First-principles data

crystal & system & functional & net atomic charge of cobalt in the Hirshfeld scheme [e] & Hirshfeld spin density on Co \\
\hline
gaseous CoCp(CO)(N2)⁻ & doublet, in loosely held pieces, anion of: carbonyl(cyclopentadienyl)(dinitrogen)cobalt & ωB97X-D3(BJ) & -0.08 & 1.31 \\
gaseous Co(CO)2(NO)(NH3)⁻ & doublet, in loosely held pieces, anion of: amminedicarbonyl(nitrosyl)cobalt & ωB97X-D3(BJ) & -0.13 & -0.76 \\